transition-state theory on r2SCAN+rVV10 gives SiHCl3 adsorbed on amorphous SiO2 with 4.1 OH per nm² (1.45 nm² cell) (remark: not checked against measurements; one patch of a glass that a learned potential made; the slab has a lower form) a Arrhenius activation energy of molecular desorption (250 °C) of 0.51 eV, a log10 of the prefactor of molecular desorption in s⁻¹ (250 °C) of 16.0, a log10 of the rate constant of molecular desorption in s⁻¹ (150 °C) of 9.9, a log10 of the rate constant of molecular desorption in s⁻¹ (250 °C) of 11.1, a log10 of the rate constant of molecular desorption in s⁻¹ (350 °C) of 11.8 and a log10 of the rate constant of molecular desorption in s⁻¹ (450 °C) of 12.4. transition-state theory on ωB97M-V//r2SCAN+rVV10 gives tris(tert-butoxy)(hydroxy)silane adsorbed on amorphous Si3N4 with 4.3 NH2 and 4.3 NH per nm² (1.16 nm² cell) (remark: not checked against measurements; crowded by its periodic images; one patch of a glass that a learned potential made; the slab has a lower form) a Arrhenius activation energy of molecular desorption (250 °C) of 1.43 eV, a log10 of the rate constant of molecular desorption in s⁻¹ (150 °C) of 2.6, a log10 of the rate constant of molecular desorption in s⁻¹ (250 °C) of 5.8, a log10 of the rate constant of molecular desorption in s⁻¹ (350 °C) of 8.1 and a log10 of the rate constant of molecular desorption in s⁻¹ (450 °C) of 9.6.